DFT results

Crystal, Symmetry, System, Functional, Remark, Result
Li2MgCdAs2, P-4m2, -, PBEsol, -, a 4.384 Å; unit-cell parameter c 6.184 Å; calculated density 4.198 g/cm³; average nearest-neighbor distance ⟨d_NN⟩ 2.674 Å; mean Mg–neighbor distance (4 nearest neighbors) 2.658 Å
ordered Mg0.2Cd0.4Hg0.4S, Imm2, "neutral S(i), simulation box of 30 atoms", HSE03, -, calculated largest energy gap near the Fermi level 1.281 eV; calculated energy of the lowest unoccupied state relative to the highest occupied state 1.281 eV
MgC5P2H16O9Cl2, P-1, "neutral C vacancy (site 4 of 5), 70-atom cell, from the pure elements", rVV10, -, energy of formation -0.31 eV
Mg8CuAuO10 (magnesium copper gold oxide), P4/m, -, r2SCAN, -, calculated density 5.244 g/cm³; average nearest-neighbor distance ⟨d_NN⟩ 2.066 Å; a 6.838 Å; unit-cell parameter c 4.165 Å; mean Cu–neighbor distance (6 nearest neighbors) 2.194 Å; mean Au–neighbor distance (6 nearest neighbors) 2.253 Å
Nb-Mn-Ru compound NbMn8Ru3, P3m1, "neutral Mn(Ru) (next to 12 Mn, 1 Nb and 3 Ru), vs. pure elements, 36 atoms/cell", r2SCAN, "doubtful: the cells may be in different spin or electronic states, so their differences needn't come from the stated change", energy of formation -1.21 eV
Ge2Si3C3, Pm, "Al(C) (site 1 of 3), site fraction 1/12", PBEsol, -, ΔE_sub 1.50 eV
Ca3Cu6As3SbP2, P31m, -, vdW-DF3-opt1, doubtful: it includes the strain energy of another functional's geometry, formation energy from the elements -0.44 eV atom⁻¹
Mo2VSe5Te, Cm, "isolated sheet, 1 layer thick", LDA, -, average DOS within approximately ±0.2 eV of the Fermi level 0.322 states/eV per atom; DOS spin polarization near E_F -1.54 %; maximum local spin moment 0.806 μ_B